DFT results

We ran LDA on BiFeO3 in R3c ((10-10) biaxial strain, ε∥ = +2%, ε⊥ = 0) and found that its mean nearest-neighbor separation is 2.009 Å, its minimum first-shell coordination distance d_min of O is 1.919 Å and its largest O–ligand distance in the first coordination shell is 1.979 Å.

When AsGa (-3% uniaxial strain parallel to [111]) is calculated with GGA-PBE, the elastic strain energy is 8.392 meV atom⁻¹ and the uniaxial stress (tension positive) is -3.678 GPa.

When C5GeSi4Sn2 in P3m1 is calculated with r²SCAN, the unit cell dimension a is 3.356 Å, the lattice parameter c is 16.90 Å, the volumetric mass density is 4.859 g/cm3, the mean nearest-neighbor separation is 1.980 Å, the minimum first-shell coordination distance d_min of C is 1.857 Å and the largest C–ligand distance in the first coordination shell is 2.213 Å.

We ran PET-OMat-S (machine-learned potential) on IrTa in P4/mmm and found that its VRH shear modulus G is 99.73 GPa, its Young's modulus (Voigt–Reuss–Hill average) is 265.4 GPa, its ν (Hill average) is 0.330, its longitudinal wave speed cL in a polycrystal is 4.529 km/s, its shear sound speed (polycrystalline) is 2.279 km/s and its elastic Debye temperature θD is 301.1 K.

When rutile O2Ti in P42/mnm is calculated with MS2 (remark: doubtful: it includes the strain energy of another functional's geometry), the ΔE relative to C2/m is 4.98 meV atom⁻¹.

We ran AM05 on HfN4NbTi2 in P2/m and found that its atomic volume is 10.2 Å³/atom.

We ran GGA-PBE on GeSiTaZr in Pm and found that its calculated Eg is 0.00 eV.

When Cu2GaO4Sc in P-3m1 is calculated with LDA, the atomic volume is 11.5 Å³/atom.

We ran GGA-PBEsol on FeNi6Pt in P4/mmm (-4.5% equibiaxial strain in (001)) and found that its atomic volume is 10.7 Å³/atom.

When Ba2Hf2O5S in I4/mmm (-1.5% uniaxial strain parallel to [110]) is calculated with GGA-PBE, the unit cell dimension a is 5.925 Å, the lattice parameter c is 9.289 Å, the volumetric mass density is 7.575 g/cm3, the mean nearest-neighbor separation is 2.315 Å, the minimum first-shell coordination distance d_min of O is 2.082 Å and the largest O–ligand distance in the first coordination shell is 2.135 Å.

We ran HSEsol on O6Sn2TiZr in R3m and found that its calculated Eg is 3.26 eV.

We ran HSEsol on a sheet of SnGeS4 (+1% uniaxial strain in its plane, at right angles to a shortest lattice vector) and found that its VBM depth below vacuum is 7.17 eV.